formula  case  theory  remark  ¹¹⁵In quadrupolar coupling constant C_Q [MHz]  quadrupole asymmetry parameter η
amorphous mixed oxide of indium, gallium and zinc in the atomic proportions 2:1:2  In atom (bonded to 5 O; 3.85 Å from the defect) (the higher in coupling of 2 such) at an O vacancy holding one H (charge +1; as H on metal; the missing O was bonded to 2 In and 1 Ga; nearest metals In at 2.0 Å, Ga at 2.0 Å, In at 2.1 Å, Ga at 3.2 Å and Zn at 3.6 Å)  r2SCAN meta-GGA  such values missed their lab check, which had only other elements; a learned potential made the glass; includes a lasting rearrangement of the glass  -148  0.29